First-principles data

compound	symmetry	functional	hole effective mass mh* harmonically averaged over directions [m_0]
Nb3TeCl7	P-3m1	r2SCAN+rVV10	2.316